Simulation summary

an isolated slab with 8 metal-atom layers built from bulk ferroelectric Pca21 Hf₀.₅Zr₀.₅O₂ in the (011) orientation (polar c axis, layer-by-layer Hf/Zr ordering, 5 adsorbed H₂O per face per 37 Å² surface unit cell) was studied in one-shot HSE06 on r2SCAN+rVV10 orbitals and geometries (remark: not checked against measurements), where its E_rel of the parent crystal (reference: bulk monoclinic P21/c) equals 66.1 meV per cation.

Within r2SCAN+rVV10, the 4-cation-layer free-standing R3 HfO₂(111) slab (indexed with a = 5.1 Å, b = 5.1 Å, c = 5.1 Å, no adsorbates, positive and negative faces defined by the polarization of the unrelaxed slab) (remark: not checked against measurements) is found to have an E_rel of the parent crystal (reference: bulk monoclinic P21/c) of 189.1 meV per cation.

a free-standing (111) film of 8 cation layers cut from polar orthorhombic (Pca21) ZrO2 (polar axis c, in-plane lattice relaxed, with areas as cut, bare) was studied in r2SCAN on r2SCAN+rVV10 geometries (remark: not checked against measurements), where its E_rel of the parent crystal (reference: bulk monoclinic P21/c) equals 50.0 meV per cation and its vacuum-level shift on going from the negatively to the positively polarised face equals -2.70 eV.